Formula	Case	Theory	Remark	Mean change on doping in the bond vectors of cation layer 1, counted from the face with the higher vacuum level before doping [Å]	Mean change on doping in the bond vectors of cation layer 2, counted from the face with the higher vacuum level before doping [Å]	Mean change on doping in the bond vectors of cation layer 3, counted from the face with the higher vacuum level before doping [Å]	Mean change on doping in the bond vectors of cation layer 4, counted from the face with the higher vacuum level before doping [Å]	Mean change on doping in the bond vectors of cation layer 5, counted from the face with the higher vacuum level before doping [Å]	Mean change on doping in the bond vectors of cation layer 6, counted from the face with the higher vacuum level before doping [Å]
a free-standing (101) film of 6 cation layers cut from tetragonal (P42/nmc) Hf0.5Zr0.5O2	indexed on a 3.6 × 3.6 × 5.2 Å cell, Hf and Zr in alternate planes, 1×2 cell, bare, doped with 2 La for Hf and 1 O vacancy per 90 Å² cell, dopants in the second cation layer at the face with the lower vacuum level before doping	r2SCAN+rVV10	not checked against measurements	0.04	0.04	0.06	0.14	0.33	0.49